Calculated properties

DFT (PBEsol) run on NbP₂Ta (space group Pc), 38% unlike-species pairs, Pc ordering finished: enthalpy of formation = -1.07 eV/atom
MACE-MPA-0 (machine-learned potential) run on BiO₆RuSr₂ (space group P4/mmm) finished: enthalpy of formation = -1.83 eV/atom
PET-OMat-S (machine-learned potential) run on AgAuB₄C₄ (space group P2/m) finished: enthalpy of formation = 0.27 eV/atom
DFT (PBEsol) run on MoN₂Zr (space group P-3m1) finished: enthalpy of formation = -1.03 eV/atom
PET-OMAD-S (machine-learned potential) run on Sn2SiGe3 (space group Cm) finished: enthalpy of formation = 0.07 eV/atom
DFT (r2SCAN) run on AgPbSn (space group Fmmm) finished: enthalpy of formation = 0.08 eV/atom
DFT (PBEsol) run on HfO₈Ti₃ (space group Pm) finished: enthalpy of formation = -3.19 eV/atom
DFT (r2SCAN) run on FeMn₂Ni₄Pt (space group Pmm2) (remark: doubtful: it includes the strain energy of another functional's geometry) finished: enthalpy of formation = -0.20 eV/atom
PET-OMAD-S (machine-learned potential) run on AuGeSc (space group P6₃mc) finished: enthalpy of formation = -0.80 eV/atom
PET-OMat-S (machine-learned potential) run on CNTiV (space group R3m) finished: enthalpy of formation = -1.05 eV/atom
PET-OMat-S+D3(BJ) (machine-learned potential) run on HgPbSe₂ (space group P3m1) finished: enthalpy of formation = -0.15 eV/atom
DFT (r2SCAN) run on HfSSe (space group C2/m) (remark: doubtful: it includes the strain energy of another functional's geometry) finished: enthalpy of formation = -1.67 eV/atom
rVV10 run on PdPtZn2 (space group P4/mmm) (remark: doubtful: it includes the strain energy of another functional's geometry) finished: enthalpy of formation = -0.51 eV/atom
PET-OMat-S (machine-learned potential) run on Ge₃Sn₅ (space group Cm) finished: enthalpy of formation = 0.04 eV/atom
PET-OMat-S (machine-learned potential) run on Ge₂Sn₃ (space group P4/mbm) finished: enthalpy of formation = 0.16 eV/atom
DFT (PBE) run on wurtzite AlSb (space group P63mc) finished: enthalpy of formation = -0.16 eV/atom [lab value: AlSb (zincblende, F-43m): formation enthalpy = -50.2 kJ/mol (300 K)]